Computed values

hexagonal CoIrTa (P63/mmc, #194) by r²SCAN → calculated band gap 0.00 eV